DFT results

Crystal & Space group & System & Method & Result \\
\hline
zincblende indium monoarsenide & - & - & DFT-r2SCAN & W_adh with Mg(0001) (DFT, r²SCAN) 0.84 J/m^2; interface energy γ_int with the (0001) face of magnesium from r²SCAN 0.35 J/m^2; adhesion-to-cohesion ratio for contact with magnesium (0001) at the r²SCAN level 0.684 \\
O1 Sc4 Zr1 & C2/m & partner: Mg(0001) & DFT-r2SCAN & W_adh with Mg(0001) (DFT, r²SCAN) 1.60 J/m^2; adhesion-to-cohesion ratio for contact with magnesium (0001) at the r²SCAN level 1.307; interface energy γ_int with the (0001) face of magnesium from r²SCAN 0.26 J/m^2 \\